Calculated properties

| Formula | Case | Functional | Remark | ε(+2/0) − E_VBM, a-ZrO2 [eV] | CTL (+2/0) depth below the a-ZrO2 CBM [eV] | ε(+2/0) − E_VBM, a-Al2O3 [eV] | CTL (+2/0) depth below the a-Al2O3 CBM [eV] |
|---|---|---|---|---|---|---|---|
| O interstitial near the amorphous ZrO2/amorphous Al2O3 interface | 0.9 Å from interface 1 in a-Al2O3, coordinated by 2 Al and 1 Zr in the +2 charge state and by 3 Al in the -2 charge state | HSE06 | one site in one model; the defect moves or rebonds away from this site; this method missed its lab check | 1.22 | 3.84 | 1.24 | 4.19 |